## Sc2Hf5N7 [No. 166], nonmagnetic calculation
r2SCAN results
formation energy: -2.02 eV atom⁻¹

## V3WS6 [No. 182]
HSE06 results
calculated band gap: 0.79 eV

## LuCu2ScS4 [No. 156]
r2SCAN results
bulk modulus: 87 GPa

## Mg2Ir3Si [P63/mmc], (10-11) surface
r2SCAN results
work function: 3.96 eV

## ScMgGaAl5 [P4/mmm]
PBEsol results
shear modulus of elasticity: 46 GPa
elastic modulus: 115 GPa

## Pd3TeSe3 [R3m]
rev-vdW-DF2 results
atomic volume: 20.5 Å3/atom

## LiBC [P63/mmc]
r2SCAN results
formation energy: -0.45 eV atom⁻¹

## Sn2SbTe2 [R3m], temperature: 300, bands: hse06, carriers: electrons, doping: 19
strained cells' levels (r2SCAN, without spin-orbit coupling) results
CBM deformation potential E_def: 2.7 eV

## Ca3CoN3 [No. 176], start: r²SCAN
spin-polarised G0W0@r2SCAN (with r2SCAN+U's spin-orbit coupling added) results
r2SCAN+G0W0 band gap with SOC: 1.55 eV
conduction band edge spin splitting (r2SCAN+G0W0 with SOC): 0.00 eV
onset of unoccupied d states measured from the conduction band bottom (G0W0+SOC, r2SCAN starting point): 0.00 eV

## InF2 [No. 225]
r2SCAN+rVV10 results
atomic volume: 14.4 Å3/atom

## Be4Al7CrO16 [No. 6]
r2SCAN+U results
shear modulus of elasticity: 160 GPa
elastic modulus: 391 GPa

## Li2BaSiSe4 [I-42m], temperature: 300, bands: hse06, carriers: holes, doping: 19
strained cells' levels (r2SCAN, without spin-orbit coupling) results
deformation potential constant for holes: 1.3 eV